Calculated properties

Calculations on KAgAu2Se2 (C2/m) with r2SCAN yield an avg. NN distance at the K site (18 neighbors) of 3.934 Å.